Q: What does r2SCAN+rVV10 give for Sr(ClO4)2·9H2O (Cmcm, #63)?
A: The ΔEf is -1.0 eV per atom.

Task: estimate the r2SCAN+U+rVV10 result for PbCo2Cl6 (C2/m, #12).
Answer: effective mass of electrons 14.00 m_e